Calculated properties

At the r2SCAN+rVV10 level, rhombohedral ZrS₂ (R3̄m) shows a lowest zone-centre optic mode frequency (negative when imaginary) of 161.1 cm-1.
At the hybrid DFT (HSE06) level, cubic BaLaAuGa (F4̄3m) shows a lowest zone-centre optic mode frequency (negative when imaginary) of 46.76 cm-1.
According to DFT (r2SCAN), tetragonal Cd₄MgS₄Te (I4̄m2) has a lowest zone-centre optic mode frequency (negative when imaginary) of 30.78 cm-1, a lattice thermal conductivity (κxx + κyy + κzz)/3 at 300 K of 3.884 W/mK, a lattice thermal conductivity perpendicular to the c axis at 300 K of 4.692 W/mK and a κl,avg (300 K, no isotope scattering) of 3.980 W/mK.
At the rVV10 level, monoclinic N₂Te₃O₂ (C2/c) shows a lowest zone-centre optic mode frequency (negative when imaginary) of 28.90 cm-1.
According to DFT-PBEsol, rhombohedral Sr₂PtAl (R3m) (uniaxial strain ∥ [112̄0]: +2%, transverse dimensions constant) has a lowest zone-centre optic mode frequency (negative when imaginary) of 70.04 cm-1.
At the hybrid DFT (HSE06) level, orthorhombic Ir₂RhAl₃ (Cmmm) shows a lowest zone-centre optic mode frequency (negative when imaginary) of 114.4 cm-1.
At the MACE-MPA-0 (machine-learned potential) level, orthorhombic V₂CuS₄ (Imm2) (external pressure of 5 GPa) shows a lowest zone-centre optic mode frequency (negative when imaginary) of 47.23 cm-1.
At the DFT (r2SCAN) level, tetragonal HfCo₂Cu (P4/mmm) shows a lowest zone-centre optic mode frequency (negative when imaginary) of 147.2 cm-1.